DFT results

When La3LuS4TeSe in P1 is calculated with SG4, the formation energy referenced to the C2/m phases of Lu4S4TeSe and La4S4TeSe is 19.51 meV atom⁻¹.